Computed values

r2SCAN shifted to the HSE06 gap run on Cu2HfTe2Se (C2/m) finished: 589 nm refractive index along an indicatrix axis inclined at 26° to a = 3.61, real part of the refractive index for E ∥ b at 589 nm = 3.75, refractive index at 589 nm at 17° to the c axis = 4.08
r2SCAN shifted to the HSE06 gap run on YZrIrO6 (P-31c) finished: ordinary refractive index at 589 nm = 1.27, refractive index at 589 nm for light polarized along c = 2.85
r2SCAN+rVV10 shifted to the HSE06 gap run on CdCeFrTe3 (Cmcm, no. 63) finished: refractive index n along [100] at λ = 589 nm = 2.50, real part of the refractive index for E ∥ b at 589 nm = 2.38, refractive index at 589 nm for light polarized along c = 2.52
r2SCAN shifted to the HSE06 gap run on ZnMoO4 (C2/m) finished: real part of the refractive index for E ∥ b at 589 nm = 2.08, 589 nm refractive index along an indicatrix axis inclined at 14° to a = 2.09, refractive index at 589 nm at 31° to the c axis = 2.10
r2SCAN+rVV10 shifted to the HSE06 gap run on GaAuCd2Te4 (I-42m, no. 121) finished: ordinary refractive index at 589 nm = 3.70, refractive index at 589 nm for light polarized along c = 3.54
r2SCAN shifted to the HSE06 gap run on AlScLi2S4 (Imma, no. 74) finished: refractive index n along [100] at λ = 589 nm = 2.54, real part of the refractive index for E ∥ b at 589 nm = 2.60, refractive index at 589 nm for light polarized along c = 2.53
r2SCAN+rVV10 shifted to the HSE06 gap run on ZnHPO4·H2O (P-1, no. 2) finished: 589 nm refractive index along an indicatrix axis inclined at 54° to a = 1.60, 589 nm refractive index along an indicatrix axis inclined at 48° to a = 1.61, refractive index for 589 nm light polarised at an angle of 38° to the b-axis = 1.61
r2SCAN shifted to the HSE06 gap + spin-orbit coupling run on Bi2Sr2Se5 (P-3m1, no. 164) finished: ordinary refractive index at 589 nm = 3.75, refractive index at 589 nm for light polarized along c = 3.56
r2SCAN shifted to the HSE06 gap run on MgCuP4O12 (C2/c, no. 15) finished: 589 nm refractive index along an indicatrix axis inclined at 56° to a = 1.58, real part of the refractive index for E ∥ b at 589 nm = 1.58, refractive index at 589 nm at 27° to the c axis = 1.61
r2SCAN shifted to the HSE06 gap run on Nb3Ba2RbO10 (P4/mmm, no. 123) finished: ordinary refractive index at 589 nm = 2.12, refractive index at 589 nm for light polarized along c = 2.13
r2SCAN+rVV10 shifted to the HSE06 gap run on Bi2SrS4 (Cmcm, no. 63) finished: refractive index n along [100] at λ = 589 nm = 4.17, real part of the refractive index for E ∥ b at 589 nm = 3.67, refractive index at 589 nm for light polarized along c = 3.54
r2SCAN+U+rVV10 shifted to the HSE06 gap run on WCl4 (P-1, no. 2) finished: refractive index for 589 nm light polarised at an angle of 37° to the b-axis = 2.02, 589 nm refractive index along an indicatrix axis inclined at 44° to a = 2.28, refractive index at 589 nm at 50° to the c axis = 2.66
r2SCAN+rVV10 shifted to the HSE06 gap run on Rb3AuSe2 (R-3c) finished: ordinary refractive index at 589 nm = 1.91, refractive index at 589 nm for light polarized along c = 2.31
r2SCAN shifted to the HSE06 gap run on Al3CsP6O20 (Aea2, no. 41) finished: refractive index n along [100] at λ = 589 nm = 1.54, real part of the refractive index for E ∥ b at 589 nm = 1.54, refractive index at 589 nm for light polarized along c = 1.55
r2SCAN+rVV10 shifted to the HSE06 gap run on CsKCd2As2 (P4mm) finished: ordinary refractive index at 589 nm = 3.48, refractive index at 589 nm for light polarized along c = 3.38
r2SCAN+U shifted to the HSE06 gap run on Sr2MnGe2O7 (P-421m) finished: ordinary refractive index at 589 nm = 1.74, refractive index at 589 nm for light polarized along c = 1.78
r2SCAN shifted to the HSE06 gap run on HgLiRbF4 (P21/m, no. 11) finished: real part of the refractive index for E ∥ b at 589 nm = 1.55, 589 nm refractive index along an indicatrix axis inclined at 27° to a = 1.57, refractive index at 589 nm at 38° to the c axis = 1.58
r2SCAN+rVV10 shifted to the HSE06 gap run on C10H17N3O4 (P21, no. 4) finished: real part of the refractive index for E ∥ b at 589 nm = 1.58, refractive index at 589 nm at 34° to the c axis = 1.65, 589 nm refractive index along an indicatrix axis inclined at 20° to a = 1.68
r2SCAN shifted to the HSE06 gap run on Zn2RaO3 (I4/mmm, no. 139) finished: ordinary refractive index at 589 nm = 2.09, refractive index at 589 nm for light polarized along c = 2.07
r2SCAN+rVV10 shifted to the HSE06 gap run on C10H11Br2CuNO5S (P-1, no. 2) finished: refractive index at 589 nm at 47° to the c axis = 1.58, refractive index for 589 nm light polarised at an angle of 16° to the b-axis = 1.90, refractive index at 589 nm at 45° to the c axis = 1.99
r2SCAN shifted to the HSE06 gap run on Er2CF2 (P-3m1, no. 164) finished: ordinary refractive index at 589 nm = 3.16, refractive index at 589 nm for light polarized along c = 2.46
r2SCAN shifted to the HSE06 gap run on Pb2Li6O7 (P-1, no. 2) finished: refractive index at 589 nm at 15° to the c axis = 1.97, 589 nm refractive index along an indicatrix axis inclined at 24° to a = 2.04, refractive index for 589 nm light polarised at an angle of 26° to the b-axis = 2.09
r2SCAN+U+rVV10 shifted to the HSE06 gap run on Mn2CdCl6 (P-31m, no. 162) finished: ordinary refractive index at 589 nm = 1.88, refractive index at 589 nm for light polarized along c = 1.82
r2SCAN+U shifted to the HSE06 gap run on VLiF4 (P21/c, no. 14) finished: refractive index at 589 nm for light polarized along c = 1.53, real part of the refractive index for E ∥ b at 589 nm = 1.55, refractive index along a* (λ = 589 nm) = 1.58
r2SCAN+rVV10 shifted to the HSE06 gap run on Na2N2H18B12 (P-3m1, no. 164) finished: ordinary refractive index at 589 nm = 1.73, refractive index at 589 nm for light polarized along c = 1.72
r2SCAN shifted to the HSE06 gap run on BaAg6F12 (R-3m) finished: ordinary refractive index at 589 nm = 0.77, refractive index at 589 nm for light polarized along c = 1.71
r2SCAN shifted to the HSE06 gap run on Na2CsSbO4 (I-42m, no. 121) finished: ordinary refractive index at 589 nm = 1.71, refractive index at 589 nm for light polarized along c = 1.72
r2SCAN+rVV10 shifted to the HSE06 gap run on C16H18Br2N2NiO2S4 (P-1, no. 2) finished: refractive index at 589 nm at 42° to the c axis = 1.78, refractive index for 589 nm light polarised at an angle of 15° to the b-axis = 1.82, 589 nm refractive index along an indicatrix axis inclined at 33° to a = 2.05
r2SCAN+rVV10 shifted to the HSE06 gap run on Eu2SiSe4 (P21/m, no. 11) finished: real part of the refractive index for E ∥ b at 589 nm = 2.51, refractive index along a* (λ = 589 nm) = 2.63, refractive index at 589 nm for light polarized along c = 2.83
r2SCAN shifted to the HSE06 gap run on X2-Y2SiO5 (C2/c) finished: real part of the refractive index for E ∥ b at 589 nm = 1.79, refractive index along a* (λ = 589 nm) = 1.79, refractive index at 589 nm for light polarized along c = 1.81; vs measured: refractive index = 1.8 (at 420 nm, at emission peak wavelength), refractive index = 1.8 (monoclinic C, single crystal)
r2SCAN+U shifted to the HSE06 gap run on CeTaV2O6 (R3) finished: ordinary refractive index at 589 nm = 2.33, refractive index at 589 nm for light polarized along c = 2.26
r2SCAN+rVV10 shifted to the HSE06 gap run on C12H6O3 (C2/c, no. 15) finished: refractive index approximately perpendicular to (001) at a wavelength of 589 nm = 1.57, 589 nm refractive index along an indicatrix axis inclined at 7° to a = 2.10, real part of the refractive index for E ∥ b at 589 nm = 2.10